Simulation summary

Crystal & Symmetry & Case & Theory & Result \\
\hline
AgCoO$_{2}$ & #166 & on the lattice of NaCoO2 & LDA & bulk modulus 333 GPa \\
SrGa$_{2}$Al$_{2}$ & #12 & - & r2SCAN+rVV10 & density of states within about 0.2 eV of the Fermi level 0.217 states/eV per atom \\